Simulation summary

When CaS in P63/mmc is calculated with r2SCAN+SOC, the r2SCAN-calculated gap including spin-orbit effects is 2.99 eV. In the lab, CaS (phase not stated) shows a band gap of 4.43 eV (2 K, indirect, X-Γ).

We ran r2SCAN+SOC on O9P2Zr2 in Cmce and found that its r2SCAN-calculated gap including spin-orbit effects is 4.87 eV.

When AsHgO3 in P-31m is calculated with r2SCAN+SOC, the r2SCAN-calculated gap including spin-orbit effects is 1.85 eV.

We ran r2SCAN+SOC on B2K2O6Pb in R-3m and found that its r2SCAN-calculated gap including spin-orbit effects is 0.96 eV.

When GeLaS3 in P2_1/c is calculated with r2SCAN+SOC, the r2SCAN-calculated gap including spin-orbit effects is 2.31 eV.

When yavapaiite-type BaGeO8P2 is calculated with r2SCAN+SOC, the r2SCAN-calculated gap including spin-orbit effects is 5.34 eV.

When CsAuI6 in P-1 is calculated with r2SCAN+SOC, the r2SCAN-calculated gap including spin-orbit effects is 0.77 eV.

We ran r2SCAN+SOC on NaGa(SeO4)2 in C2/m and found that its r2SCAN-calculated gap including spin-orbit effects is 3.48 eV.